{"compound": "Ta2MoPd", "space_group": "P4/mmm", "system": "(110) surface, 4.6 Å film", "method": "PBEsol+DMFT", "largest lasting moment of a d shell in the paramagnet [μB]": 0.016, "largest instantaneous moment of a d shell [μB]": 1.726, "mass enhancement of the quasiparticles": 1.022}
{"compound": "NiRu3W4", "space_group": "Fmmm", "method": "PBEsol+DMFT", "largest lasting moment of a d shell in the paramagnet [μB]": 0.060, "largest instantaneous moment of a d shell [μB]": 1.531, "mass enhancement of the quasiparticles": 1.095}
{"compound": "TaO2", "space_group": "I4_1/a", "system": "vanadium atom occupying a tantalum lattice site, 1 out of 8", "method": "PBEsol+DMFT", "largest lasting moment of a d shell in the paramagnet [μB]": 2.894, "largest instantaneous moment of a d shell [μB]": 3.005}
{"compound": "CrZnSF5", "space_group": "P1", "method": "PBEsol+DMFT", "largest lasting moment of a d shell in the paramagnet [μB]": 2.933, "largest instantaneous moment of a d shell [μB]": 3.015}
{"compound": "In3Co2(0001) surface", "space_group": "P-3m1", "system": "10.5 Å thin film", "method": "PBEsol+DMFT", "largest lasting moment of a d shell in the paramagnet [μB]": 0.513, "largest instantaneous moment of a d shell [μB]": 1.464, "mass enhancement of the quasiparticles": 1.712}
{"compound": "Ru2PbO6(11-20) surface", "space_group": "P-31m", "system": "10.5 Å thin film", "method": "PBEsol+DMFT", "largest lasting moment of a d shell in the paramagnet [μB]": 0.746, "largest instantaneous moment of a d shell [μB]": 1.756, "mass enhancement of the quasiparticles": 1.676}
{"compound": "Ni2InBiO6", "space_group": "R3", "system": "neutral missing oxygen atom (v_O) (next to 2 Ni), supercell of 40 atoms", "method": "PBEsol+DMFT", "largest lasting moment of a d shell in the paramagnet [μB]": 1.689, "largest instantaneous moment of a d shell [μB]": 1.802}
{"compound": "CoZn11Ti12N4", "space_group": "R-3m", "method": "PBEsol+DMFT", "largest lasting moment of a d shell in the paramagnet [μB]": 0.249, "largest instantaneous moment of a d shell [μB]": 1.639}
{"compound": "Nb7BaO9", "space_group": "P4/mmm", "method": "PBEsol+DMFT", "largest lasting moment of a d shell in the paramagnet [μB]": 0.129, "largest instantaneous moment of a d shell [μB]": 1.580}
{"compound": "RuTaO4", "space_group": "I4_1md", "method": "PBEsol+DMFT", "largest lasting moment of a d shell in the paramagnet [μB]": 0.809, "largest instantaneous moment of a d shell [μB]": 1.440}
{"compound": "Ru2Cr(010) surface", "space_group": "Pnma", "system": "4.0 Å thin film", "method": "PBEsol+DMFT", "largest lasting moment of a d shell in the paramagnet [μB]": 1.495, "largest instantaneous moment of a d shell [μB]": 2.565, "mass enhancement of the quasiparticles": 2.247}
{"compound": "CrN2", "space_group": "P6_3/mmc", "system": "neutral oxygen at an interstitial site (O_i), supercell of 54 atoms", "method": "PBEsol+DMFT", "largest lasting moment of a d shell in the paramagnet [μB]": 0.084, "largest instantaneous moment of a d shell [μB]": 1.837}
{"compound": "AuPd8Fe2", "space_group": "C2/m", "method": "PBEsol+DMFT", "largest lasting moment of a d shell in the paramagnet [μB]": 3.057, "largest instantaneous moment of a d shell [μB]": 3.158}
{"compound": "Mn2CoS5O", "space_group": "Cm", "method": "PBEsol+DMFT", "largest lasting moment of a d shell in the paramagnet [μB]": 3.074, "largest instantaneous moment of a d shell [μB]": 3.331}
{"compound": "In2Ti4CO", "space_group": "P-3m1", "system": "nitrogen atom occupying a carbon lattice site (N_C), 1 out of 4", "method": "PBEsol+DMFT", "largest lasting moment of a d shell in the paramagnet [μB]": 0.252, "largest instantaneous moment of a d shell [μB]": 1.632}
{"compound": "AlCuF6", "space_group": "R-3", "method": "PBEsol+DMFT", "largest lasting moment of a d shell in the paramagnet [μB]": 1.802, "largest instantaneous moment of a d shell [μB]": 1.848}
{"compound": "CaF2-type NiSi2", "system": "rhenium atom occupying a nickel lattice site (Re_Ni), 1 out of 8", "method": "PBEsol+DMFT", "largest lasting moment of a d shell in the paramagnet [μB]": 0.012, "largest instantaneous moment of a d shell [μB]": 0.973}
{"compound": "VYO3", "space_group": "Pnma", "system": "lead atom occupying an yttrium lattice site (Pb_Y), 1 out of 8", "method": "PBEsol+DMFT", "largest lasting moment of a d shell in the paramagnet [μB]": 1.828, "largest instantaneous moment of a d shell [μB]": 2.099}
{"compound": "Mn6WCr", "space_group": "Amm2", "method": "PBEsol+DMFT", "largest lasting moment of a d shell in the paramagnet [μB]": 1.969, "largest instantaneous moment of a d shell [μB]": 2.671}
{"compound": "Co3FeSc2", "space_group": "R-3m", "system": "nickel atom occupying an iron lattice site (Ni_Fe), 1 out of 4", "method": "PBEsol+DMFT", "largest lasting moment of a d shell in the paramagnet [μB]": 1.264, "largest instantaneous moment of a d shell [μB]": 2.117}
{"compound": "Cd3Zn3NiMn", "space_group": "Amm2", "method": "PBEsol+DMFT", "largest lasting moment of a d shell in the paramagnet [μB]": 3.061, "largest instantaneous moment of a d shell [μB]": 3.252}
{"compound": "Co4Rh", "space_group": "P-6m2", "method": "PBEsol+DMFT", "largest lasting moment of a d shell in the paramagnet [μB]": 0.856, "largest instantaneous moment of a d shell [μB]": 1.669}
{"compound": "Co5Fe2Ge", "space_group": "Pbam", "system": "silicon atom occupying a germanium lattice site (Si_Ge), 1 out of 4", "method": "PBEsol+DMFT", "largest lasting moment of a d shell in the paramagnet [μB]": 2.441, "largest instantaneous moment of a d shell [μB]": 2.695}
{"compound": "Al5NiMo2", "space_group": "P4/mmm", "method": "PBEsol+DMFT", "largest lasting moment of a d shell in the paramagnet [μB]": 0.355, "largest instantaneous moment of a d shell [μB]": 1.698}
{"compound": "ZnMn2C", "space_group": "R-3m", "system": "nitrogen atom occupying a carbon lattice site (N_C), 1 out of 7", "method": "PBEsol+DMFT", "largest lasting moment of a d shell in the paramagnet [μB]": 2.219, "largest instantaneous moment of a d shell [μB]": 2.774}
{"compound": "Ga2Ni5Pt", "space_group": "I4/mmm", "method": "PBEsol+DMFT", "largest lasting moment of a d shell in the paramagnet [μB]": 0.211, "largest instantaneous moment of a d shell [μB]": 1.019}
{"compound": "Sn2Mn", "space_group": "I4/mcm", "method": "PBEsol+DMFT", "largest lasting moment of a d shell in the paramagnet [μB]": 2.845, "largest instantaneous moment of a d shell [μB]": 3.183}
{"compound": "PdLa2BaO5", "space_group": "P4/mbm", "method": "PBEsol+DMFT", "largest lasting moment of a d shell in the paramagnet [μB]": 0.000, "largest instantaneous moment of a d shell [μB]": 0.847}
{"compound": "RhIr8", "system": "slab cut parallel to the (100) plane, ~8 Å thick ({110} of the parent cubic lattice)", "method": "PBEsol+DMFT", "largest lasting moment of a d shell in the paramagnet [μB]": 0.094, "largest instantaneous moment of a d shell [μB]": 1.280, "mass enhancement of the quasiparticles": 1.019}
{"compound": "Ni3Sc2Ge2", "space_group": "Cm", "method": "PBEsol+DMFT", "largest lasting moment of a d shell in the paramagnet [μB]": 0.154, "largest instantaneous moment of a d shell [μB]": 0.996, "mass enhancement of the quasiparticles": 1.265}
{"compound": "Pt6VZr", "space_group": "P4/mmm", "system": "neutral missing zirconium atom (Va_Zr), supercell of 32 atoms", "method": "PBEsol+DMFT", "largest lasting moment of a d shell in the paramagnet [μB]": 1.119, "largest instantaneous moment of a d shell [μB]": 2.127}
{"compound": "ZnCuF5", "space_group": "C2/c", "system": "oxygen atom occupying a fluorine lattice site (O_F) (site 1 of 3), 1 out of 20", "method": "PBEsol+DMFT", "remark": "not the ground state", "largest lasting moment of a d shell in the paramagnet [μB]": 1.818, "largest instantaneous moment of a d shell [μB]": 1.861}